ωB97M-V//ωB97X-D3(BJ) run on gas-phase formation of W(SiH3)Br4 and SiH3Br from WBr5 and Si2H6 by silylation (remark: not checked against measurements; strong spin-orbit coupling is left out) finished: enthalpy of reaction at 298 K = -29.3 kJ/mol, Gibbs free energy of reaction at 100 °C and 1 bar = -32.0 kJ/mol, Gibbs free energy of reaction at 200 °C and 1 bar = -32.3 kJ/mol, Gibbs free energy of reaction at 300 °C and 1 bar = -32.4 kJ/mol, Gibbs free energy of reaction at 400 °C and 1 bar = -32.5 kJ/mol
r²SCAN run on interstitial H near the interface of nitrided SiO2 on the polar faces of 4H-SiC, 1.1 Å into the amorphous SiO2 from interface 1, the Si face, (0001), of 4H-SiC against nitrided SiO2, bonded to 1 C at charge +2, bonded to 1 Si at charge -1 (remark: one site in one model; the same calculation in HSE06 missed its lab check) finished: effective correlation energy U for defect charge q = 0 = 0.32 eV